We ran hybrid DFT (HSE06) on Zr2SnC MAX phase (P63/mmc) (r2SCAN structure) and found that its ballistic conductance per area (across the (0001) plane) is 0.344 ×10¹⁵ S/m², its ballistic conductance per area (across the (10-10) plane) is 0.549 ×10¹⁵ S/m², its ballistic conductance per area (across the (11-20) plane) is 0.553 ×10¹⁵ S/m² and its ballistic conductance per area (across the (10-11) plane) is 0.550 ×10¹⁵ S/m².